Simulation summary

Compound & Space group & Case & Theory & Remark & Result & experiment \\
\hline
ordered Sr$_{0.5}$Ca$_{0.5}$O & No. 123 & - & TDDFT on the F centre (PBE0, in an embedded cluster) & - & band-averaged optical absorption energy of the F centre calculated with TD-DFT 3.46 eV; position of the lowest-energy component of the F-center band from time-dependent DFT 3.19 eV; F-center band splitting (TDDFT) 0.83 eV & - \\
Th$_5$AsS$_4$ & No. 71 & - & DFT-PBEsol & - & shear modulus of elasticity 41 GPa; modulus of elasticity 112 GPa & - \\
HgCd3 & P63/mmc & - & DFT-r2SCAN & - & formation energy per atom 0.01 eV atom⁻¹ & HgCd3 (phase not stated): formation enthalpy = -0.74 kcal/mol \\
ordered BeSiAs$_{0.5}$P$_{1.5}$ & No. 5 & - & DFT-r2SCAN & - & density 2.92 g/cm³; energy relative to the most stable decomposition products 4 meV/atom; E$_{coh}$ 4.15 eV atom⁻¹ & - \\
Na5Np3O12 & P-62m & - & DFT-r2SCAN & the magnetic order is undecided & magnetization M 0.00 μB/atom & - \\
Al$_2$MnSi & No. 194 & - & DFT-r2SCAN & - & mean atomic volume 13.6 A^3/atom & - \\
cubic perovskite barium stannate & - & - & DFT-HSE06 & - & calculated band gap E$_g$ 2.64 eV & band gap = 2.99 eV (cubic perovskite, single crystal, 297 K, indirect, optical transmission) \\
KHgO$_3$C$_3$N$_3$ & No. 62 & - & DFT-r2SCAN & - & ion-clamped dielectric constant (r²SCAN) 2.66 & - \\
Mo$_3$Ti$_4$PdCu$_{24}$Se$_{32}$ & No. 121 & - & DFT-r2SCAN & - & calculated band gap E$_g$ 0.00 eV & - \\
Al$_4$AuSrGe$_2$ & No. 166 & - & DFT-r2SCAN & - & density 5.27 g/cm³; energy relative to the most stable decomposition products -5 meV/atom; E$_{coh}$ 3.91 eV atom⁻¹; N(E$_F$) 0.17 per eV per atom & - \\
TiPbO$_4$ & No. 88 & - & r2SCAN+rVV10 & - & formation energy per atom -2.12 eV atom⁻¹ & - \\
HfMg$_6$S$_8$ & No. 225 & neutral vacancy on the Mg sublattice, μ_Mg at the Mg-rich limit & DFT-r2SCAN & - & energy of formation 5.33 eV & - \\
RhBa (0 1 0) surface & No. 63 & - & RPBE & - & RPBE adsorption energy of H -0.46 eV; RPBE E$_{ad}$(CH$_3$) 0.76 eV; H adsorption energy minus CH$_3$ adsorption energy (RPBE) -1.21 eV & - \\
IrNb (1 0 0) surface & No. 51 & - & the study of adsorption in BEEF-vdW (on RPBE's structures) & - & σ$_{BEEF}$-vdW(ΔE$_{ads}$(H)) 0.10 eV & - \\
HfGe & Pnma & (210) surface & DFT-PBEsol & - & E$_{vac}$ − E$_F$ 4.21 eV & - \\
Al27BiP26 & F-43m & (331) surface & DFT-r2SCAN & may be polar & γ$_{surf}$ 1.22 J/m² & - \\
Pd$_8$Tm$_3$Sb$_4$ & No. 225 & - & DFT-r2SCAN & - & mean atomic volume 18.7 A^3/atom & - \\
CaFe2O4-type La$_2$BaO$_4$ & - & - & r2SCAN+rVV10 & - & shear modulus of elasticity 42 GPa; modulus of elasticity 108 GPa & - \\
Au$_5$V & No. 12 & - & DFT-r2SCAN & - & formation energy per atom -0.04 eV atom⁻¹ & - \\
rhodonite (Mn$_4$CaSi$_5$O$_{15}$) & - & neutral vacancy on the O sublattice & r2SCAN+U & - & M$_{tot}$(with vacancy) − M$_{tot}$(pristine) 0.00 μ_B & - \\
Sc$_3$C & No. 164 & - & r2SCAN+rVV10 & - & density 3.12 g/cm³; energy relative to the most stable decomposition products 29 meV/atom; E$_{coh}$ 5.50 eV atom⁻¹; N(E$_F$) 0.58 per eV per atom & - \\
SnMoO4 & Cmmm & - & DFT-r2SCAN & the magnetic order is undecided & largest atom-resolved magnetic moment 1.16 μ_B; magnetic polarization J 0.33 T; magnitude of the spin polarisation of the Fermi-level density of states 100 %; energy of the lowest non-ferromagnetic order relative to the ferromagnetic state 4 meV per magnetic atom & - \\
Zr4PtCu & I422 & neutral Cu vacancy & DFT-r2SCAN & - & M$_{tot}$(with vacancy) − M$_{tot}$(pristine) 0.00 μ_B & - \\
wurtzite-stannite HgAg$_2$GeS$_4$ & - & - & DD-r2SCANH with spin-orbit coupling & - & calculated band gap E$_g$ 1.44 eV & - \\